Crystal; System; Theory; Remark; Total electron impact ionisation cross-section at 20 eV [Å²]; Total electron impact ionisation cross-section at 30 eV [Å²]; Total electron impact ionisation cross-section at 50 eV [Å²]; Total electron impact ionisation cross-section at 70 eV [Å²]; Total electron impact ionisation cross-section at 100 eV [Å²]; Total electron impact ionisation cross-section at 200 eV [Å²]
gaseous HF; name: hydrogen fluoride; binary-encounter-Bethe (BEB) theory on G0W0 levels//ωB97X-D3(BJ); not checked against measurements; 0.187; 0.728; 1.33; 1.60; 1.73; 1.60